compound  symmetry  functional  result
Ag5Ca5Zn2  C2/m  r2SCAN  nearest neighbours (Ag–Zn) 2.61 Å; nearest neighbours (Ag–Ag) 2.88 Å; nearest neighbours (Ca–Ag) 3.10 Å; nearest neighbours (Ca–Zn) 3.11 Å
La2SbS  P-3m1  r2SCAN+rVV10  nearest neighbours (La–S) 2.98 Å; nearest neighbours (La–Sb) 3.18 Å
ordered Ba0.25Sr0.625Ca0.125  Pbam  r2SCAN  nearest neighbours (Sr–Ca) 4.12 Å; nearest neighbours (Ba–Ca) 4.13 Å; nearest neighbours (Ba–Sr) 4.20 Å
MoTi2  C2/m  r2SCAN  nearest neighbours (Mo–Mo) 2.58 Å; nearest neighbours (Ti–Mo) 2.65 Å
FMn2O3  Cmcm  r2SCAN+U  nearest neighbours (Mn–O) 1.87 Å; nearest neighbours (Mn–F) 1.94 Å
C15H14N2O  P-1  r2SCAN+rVV10  nearest neighbours (H–N) 1.01 Å; nearest neighbours (C–H) 1.08 Å; nearest neighbours (C–O) 1.24 Å; nearest neighbours (C–C) 1.39 Å
Ba2S5Te2  P-1  r2SCAN+rVV10  nearest neighbours (Te–S) 2.39 Å; nearest neighbours (Ba–S) 3.19 Å
silver antimony selenide  C2/c  r2SCAN+rVV10  nearest neighbours (Ag–Se) 2.53 Å; nearest neighbours (Sb–Se) 2.64 Å
Bi2MgO5  P21/c  r2SCAN  nearest neighbours (Mg–O) 2.00 Å; nearest neighbours (Bi–O) 2.05 Å
Au3InLa  Cmcm  r2SCAN  nearest neighbours (Au–Au) 2.73 Å; nearest neighbours (Au–In) 2.75 Å; nearest neighbours (La–Au) 3.22 Å
BaAg2Br4  I-42d  r2SCAN+rVV10  nearest neighbours (Ag–Br) 2.72 Å; nearest neighbours (Ba–Br) 3.20 Å
Cr5Fe  Cmmm  r2SCAN  nearest neighbours (Cr–Cr) 2.51 Å; nearest neighbours (Cr–Fe) 2.51 Å
AgLa4Zn  P4/mmm  r2SCAN  nearest neighbours (La–Zn) 3.23 Å; nearest neighbours (La–Ag) 3.29 Å
Cu2GaHf2  P4/mbm  r2SCAN  nearest neighbours (Cu–Cu) 2.41 Å; nearest neighbours (Cu–Ga) 2.55 Å; nearest neighbours (Hf–Cu) 2.67 Å
K2UI4Br2  C2/m  r2SCAN+U  nearest neighbours (U–Br) 2.77 Å; nearest neighbours (U–I) 3.03 Å; nearest neighbours (K–Br) 3.33 Å
FeGeMnTa  F-43m  r2SCAN  nearest neighbours (Mn–Ge) 2.54 Å; nearest neighbours (Ta–Fe) 2.54 Å; nearest neighbours (Ta–Mn) 2.54 Å
C18H14ClNO3  P21  r2SCAN+rVV10  nearest neighbours (C–H) 1.08 Å; nearest neighbours (C–O) 1.20 Å; nearest neighbours (C–N) 1.37 Å; nearest neighbours (C–C) 1.38 Å; nearest neighbours (C–Cl) 1.73 Å
CsRb3H4  I4/mmm  r2SCAN+rVV10  nearest neighbours (Rb–H) 2.89 Å; nearest neighbours (Cs–H) 3.03 Å
Br2CsTl  R-3m  r2SCAN+rVV10  nearest neighbours (Tl–Br) 3.35 Å; nearest neighbours (Cs–Br) 3.57 Å
NbTaZr  Imma  r2SCAN  nearest neighbours (Nb–Nb) 2.69 Å; nearest neighbours (Ta–Nb) 2.78 Å; nearest neighbours (Zr–Ta) 3.20 Å
AlAu6Zn2  C2/m  r2SCAN  nearest neighbours (Au–Zn) 2.64 Å; nearest neighbours (Au–Al) 2.65 Å
Y3PtAu2  P4/mmm  r2SCAN  nearest neighbours (Y–Pt) 3.03 Å; nearest neighbours (Y–Au) 3.09 Å
AgRh3Sc4  P4/mmm  r2SCAN  nearest neighbours (Sc–Rh) 2.76 Å; nearest neighbours (Sc–Ag) 2.98 Å
AlFe6Ti5  Immm  r2SCAN  nearest neighbours (Ti–Fe) 2.48 Å; nearest neighbours (Fe–Al) 2.54 Å